Compound  Symmetry  Method  Result
meyerhofferite (CaB3O3(OH)5·H2O)  -  r2SCAN+rVV10  mean Bader basin volume V_Bader of Ca 11.4 Å^3; mean Bader basin volume V_Bader of H 1.9 Å^3; mean Bader basin volume V_Bader of B 1.3 Å^3; mean Bader basin volume V_Bader of O 15.4 Å^3
AgAl  No. 59  r2SCAN meta-GGA  mean Bader basin volume V_Bader of Ag 20.6 Å^3; mean Bader basin volume V_Bader of Al 12.1 Å^3
Li4MnNbW2O12  No. 1  r2SCAN+U  mean Bader basin volume V_Bader of Li 3.0 Å^3; mean Bader basin volume V_Bader of Mn 8.0 Å^3; mean Bader basin volume V_Bader of Nb 9.1 Å^3; mean Bader basin volume V_Bader of W 8.7 Å^3; mean Bader basin volume V_Bader of O 13.1 Å^3
Ca2Cu3ZnGa4  No. 115  r2SCAN meta-GGA  mean Bader basin volume V_Bader of Ca 13.9 Å^3; mean Bader basin volume V_Bader of Cu 18.0 Å^3; mean Bader basin volume V_Bader of Zn 17.3 Å^3; mean Bader basin volume V_Bader of Ga 19.4 Å^3
CsBiSe2  R-3m  r2SCAN+rVV10  mean Bader basin volume V_Bader of Cs 37.6 Å^3; mean Bader basin volume V_Bader of Bi 24.3 Å^3; mean Bader basin volume V_Bader of Se 36.1 Å^3
RuIrGa2  No. 225  r2SCAN meta-GGA  mean Bader basin volume V_Bader of Ru 15.7 Å^3; mean Bader basin volume V_Bader of Ir 18.5 Å^3; mean Bader basin volume V_Bader of Ga 10.1 Å^3
Ag2CoV2Se6  C2/m  r2SCAN meta-GGA  mean Bader basin volume V_Bader of Ag 27.6 Å^3; mean Bader basin volume V_Bader of Co 10.4 Å^3; mean Bader basin volume V_Bader of V 10.1 Å^3; mean Bader basin volume V_Bader of Se 26.5 Å^3
Tl5InO4  C2/m  r2SCAN+rVV10  mean Bader basin volume V_Bader of Tl 27.0 Å^3; mean Bader basin volume V_Bader of In 11.9 Å^3; mean Bader basin volume V_Bader of O 13.0 Å^3
KLi2CeSb2  No. 164  r2SCAN+rVV10  mean Bader basin volume V_Bader of K 23.6 Å^3; mean Bader basin volume V_Bader of Li 4.3 Å^3; mean Bader basin volume V_Bader of Ce 24.0 Å^3; mean Bader basin volume V_Bader of Sb 57.0 Å^3
ZnUO4 (zinc uranate)  No. 65  r2SCAN meta-GGA  mean Bader basin volume V_Bader of Zn 9.2 Å^3; mean Bader basin volume V_Bader of U 14.4 Å^3; mean Bader basin volume V_Bader of O 12.9 Å^3
Mg4Au5Ga  No. 123  r2SCAN meta-GGA  mean Bader basin volume V_Bader of Mg 5.7 Å^3; mean Bader basin volume V_Bader of Au 27.5 Å^3; mean Bader basin volume V_Bader of Ga 14.1 Å^3
GaSe2  P-1  r2SCAN+rVV10  mean Bader basin volume V_Bader of Ga 14.1 Å^3; mean Bader basin volume V_Bader of Se 31.3 Å^3
CsPbCdCl5  No. 15  r2SCAN+rVV10  mean Bader basin volume V_Bader of Cs 38.9 Å^3; mean Bader basin volume V_Bader of Pb 24.5 Å^3; mean Bader basin volume V_Bader of Cd 20.4 Å^3; mean Bader basin volume V_Bader of Cl 36.2 Å^3
Y3NiPd2  No. 123  r2SCAN meta-GGA  mean Bader basin volume V_Bader of Y 15.6 Å^3; mean Bader basin volume V_Bader of Ni 23.6 Å^3; mean Bader basin volume V_Bader of Pd 26.8 Å^3
TmNiGa  Pnma  r2SCAN meta-GGA  mean Bader basin volume V_Bader of Tm 15.3 Å^3; mean Bader basin volume V_Bader of Ni 17.7 Å^3; mean Bader basin volume V_Bader of Ga 18.1 Å^3
Y6Al2SiS14  No. 143  r2SCAN meta-GGA  mean Bader basin volume V_Bader of Y 14.5 Å^3; mean Bader basin volume V_Bader of Al 4.7 Å^3; mean Bader basin volume V_Bader of Si 5.4 Å^3; mean Bader basin volume V_Bader of S 27.2 Å^3